crystal	space group	system	method	remark	result	measured
NbAl2SrO6	P-3m1	-	MACE-MPA-0 (machine-learned potential)	-	lowest Γ-point phonon frequency excluding acoustic modes (imaginary reported as negative) 95.86 1/cm	-
Co3PdSi8	Pmmm	-	PET-OMat-S (machine-learned potential)	-	lowest Γ-point phonon frequency excluding acoustic modes (imaginary reported as negative) 94.86 1/cm	-
ZrN	P63/mmc	+1.5% (0001) biaxial strain	PET-OMAD-S (machine-learned potential)	-	lowest Γ-point phonon frequency excluding acoustic modes (imaginary reported as negative) 166.3 1/cm	-
B2Te5	I4/m	-	GGA-PBE	-	lowest Γ-point phonon frequency excluding acoustic modes (imaginary reported as negative) 85.12 1/cm	-
AlYN2	P4/mmm	in the YScN2 lattice	r²SCAN	-	lowest Γ-point phonon frequency excluding acoustic modes (imaginary reported as negative) -342.7 1/cm	-
Al4Te2SeS	P3m1	+3% (0001) biaxial strain	PBE+D3(BJ)	-	lowest Γ-point phonon frequency excluding acoustic modes (imaginary reported as negative) 21.62 1/cm	-
HfSi4C5	I-4m2	-	PET-MAD-S 1.6+D3(BJ) (machine-learned potential)	-	lowest Γ-point phonon frequency excluding acoustic modes (imaginary reported as negative) 106.3 1/cm	-
InS	C2/m	-	r2SCAN+rVV10	-	lowest Γ-point phonon frequency excluding acoustic modes (imaginary reported as negative) 63.49 1/cm	-
LaZnSbS	P4/nmm	-	SevenNet-l3i5 (machine-learned potential)	doubtful: it relaxed to a cell whose proportions differ from the given one's by over 8%	lowest Γ-point phonon frequency excluding acoustic modes (imaginary reported as negative) 43.30 1/cm	-
Ga7N3As3Bi	R3m	-	MACE-MPA-0 (machine-learned potential)	-	lowest Γ-point phonon frequency excluding acoustic modes (imaginary reported as negative) 17.87 1/cm	-
TaS2	-	2D slab, under an in-plane biaxial strain of +3%	GGA-PBEsol	-	lowest Γ-point phonon frequency excluding acoustic modes (imaginary reported as negative) 201.8 1/cm	-
PtTiSi	F-43m	-	GGA-PBEsol	-	lowest Γ-point phonon frequency excluding acoustic modes (imaginary reported as negative) 258.3 1/cm; ε_∞ (isotropic average) 17.94; long-wavelength index of refraction (isotropic average) 4.236; n_e − n_o 0.000	-
CrTiN2	Pmm2	-	SevenNet-l3i5 (machine-learned potential)	-	lowest Γ-point phonon frequency excluding acoustic modes (imaginary reported as negative) 165.3 1/cm	-
GeSi7	P-4m2	-3% (001) biaxial strain	GGA-PBE	-	lowest Γ-point phonon frequency excluding acoustic modes (imaginary reported as negative) 97.85 1/cm	-
HgCdSSe	P3m1	-	PET-OMAD-S (machine-learned potential)	-	lowest Γ-point phonon frequency excluding acoustic modes (imaginary reported as negative) 19.84 1/cm	-
In3BaNaP4	P-43m	-	GGA-PBE	-	lowest Γ-point phonon frequency excluding acoustic modes (imaginary reported as negative) 59.16 1/cm	-
w-BN	-	(0001)-plane biaxial strain: +1.5%, cell clamped out of plane	PET-OMAD-S (machine-learned potential)	-	lowest Γ-point phonon frequency excluding acoustic modes (imaginary reported as negative) 435.2 1/cm	-
anatase TiO2	-	[100]–[001] shear strain: +4.5%	GFN1-xTB (tight binding)	-	lowest Γ-point phonon frequency excluding acoustic modes (imaginary reported as negative) -113.5 1/cm	-
Pb5SSe4	I4/mmm	-	GGA-PBE	-	lowest Γ-point phonon frequency excluding acoustic modes (imaginary reported as negative) -34.32 1/cm	-
InAlN2	Pmc21	-	GGA-PBE	-	lowest Γ-point phonon frequency excluding acoustic modes (imaginary reported as negative) 94.36 1/cm	-
SnPbO2	P4mm	-1% strain applied along the [001] axis	PBE+D3(BJ)	-	lowest Γ-point phonon frequency excluding acoustic modes (imaginary reported as negative) 97.72 1/cm	-
Al2PtCo	Fm-3m	-	EAM (force field)	-	lowest Γ-point phonon frequency excluding acoustic modes (imaginary reported as negative) 129.0 1/cm	-
Hf5CB4	R-3m	-	MACE-MPA-0 (machine-learned potential)	-	lowest Γ-point phonon frequency excluding acoustic modes (imaginary reported as negative) 71.21 1/cm	-
phoenicochroite (Pb2CrO5)	-	-	GGA-PBEsol	-	lowest Γ-point phonon frequency excluding acoustic modes (imaginary reported as negative) 31.86 1/cm; ε_∞ (isotropic average) 5.462; long-wavelength index of refraction (isotropic average) 2.337	refractive index 2.65 (phoenicochroite, at 589 nm, greatest principal value)
NbNaN2	R-3m	-	GGA-PBEsol	-	lowest Γ-point phonon frequency excluding acoustic modes (imaginary reported as negative) -82.36 1/cm; ε_∞ (isotropic average) 10.68; long-wavelength index of refraction (isotropic average) 3.268	-
Na6CTe	P-6m2	-	MACE-MPA-0 (machine-learned potential)	-	lowest Γ-point phonon frequency excluding acoustic modes (imaginary reported as negative) -55.18 1/cm	-
Cd2PCl	P3m1	-	PBE+D4	-	lowest Γ-point phonon frequency excluding acoustic modes (imaginary reported as negative) 30.04 1/cm	-
CrB-type CaSi	Cmcm	at 8 GPa	GGA-PBEsol	-	lowest Γ-point phonon frequency excluding acoustic modes (imaginary reported as negative) 173.1 1/cm	-
TaRb2Cl6	Fm-3m	-	r²SCAN	-	lowest Γ-point phonon frequency excluding acoustic modes (imaginary reported as negative) 43.72 1/cm	-
Ni5AuSn2	Amm2	-	PET-OMat-S (machine-learned potential)	-	lowest Γ-point phonon frequency excluding acoustic modes (imaginary reported as negative) 63.19 1/cm	-
InLi	Fd-3m	-	r²SCAN	doubtful	lowest Γ-point phonon frequency excluding acoustic modes (imaginary reported as negative) 134.0 1/cm	-
GeSiN2O	Cm	(001)-plane biaxial strain: -1.5%, cell clamped out of plane	GGA-PBE	-	lowest Γ-point phonon frequency excluding acoustic modes (imaginary reported as negative) 208.7 1/cm	-